Simulation summary

distorted, bare (100) slab of cubic TaN, surface Ta atom (bonded to 5 N, and to N of the adsorbate; level with the adsorbate-free surface's top heavy atom) beside adsorbed atomic N, θ = 0.65 nm⁻² / r2SCAN on r2SCAN+rVV10 geometries (remark: the thin slab distorts; the surface is metastable, as it has a lower form; a bond of the surface opens) / net Bader charge of the tantalum atom in the ground state 2.13 e / Bader charge of Ta with the core hole (hole charge included) 1.81 e
uncovered (110) face of tantalum, surface Ta atom (bonded to H and 10 Ta, and to 2 B of the adsorbate; level with the adsorbate-free surface's top heavy atom; one of 2 alike) beside reacted B2H6 (split into 2 × BH2 (on Ta) and 2 × H (on Ta)), θ = 0.81 nm⁻² / r2SCAN on r2SCAN+rVV10 geometries (remark: other products may be lower) / net Bader charge of the tantalum atom in the ground state 0.44 e / Bader charge of Ta with the core hole (hole charge included) -0.31 e